Simulation summary

r2SCAN gives Ba substituting for Sr (site 3 of 3) in Sr7Bi3O2 in I4/mmm (1 in 14) a lattice constant a of 5.055 Å, a lattice constant c of 28.95 Å, a mean distance from the doped site to its 2 nearest neighbours of 2.647 Å and a change in volume per atom of 2.094 %.
PET-MAD-S 1.6 (machine-learned potential) predicts that Ag6BiSbS4Se4 in P1, no. 1 has a shear modulus (Hill average) of 9.07 GPa, a Young's modulus (Hill average) of 24.39 GPa, a highest zone-centre vibration of the computed cell of 332.5 cm⁻¹, an energy of mixing from Ag3SbS2Se2 and Ag3BiS2Se2 in the C2 structure of 0.265 meV/atom, a Poisson's ratio (Hill average) of 0.344 and a longitudinal speed of sound in a polycrystal of 2.575 km/s.
r2SCAN gives the (100) Fe2PdAl2B2 surface in Cmmm, no. 65 (7.2 Å thick film) a density of states within about 0.2 eV of the Fermi level of 0.406 states/eV per atom, a spin polarisation near the Fermi level of -31.83 % and a largest spin moment on one atom of 2.153 μB.
r²SCAN+D3(BJ) gives a Li_i^{×} center in InGa5P3As3 in P3m1, no. 156 (36-atom simulation cell, with respect to the elemental phases) a formation energy of 0.5 eV.
r2SCAN gives the (100) surface of ScMn2Al5 in I4/mmm (5.9 Å film) a work function of 4.3 eV.
PET-OMat-S (machine-learned potential) gives Pt3Cu7 in C2/m, no. 12 a volume of 13 Å³/atom.
r2SCAN predicts that Mg5PdIn2 in I4/mmm, no. 139 has a formation energy of -0.2 eV/atom.
rev-vdW-DF2 predicts that Cu7Zn in Fm-3m has a density of states within about 0.4 eV of the Fermi level of 0.286 states/eV per atom.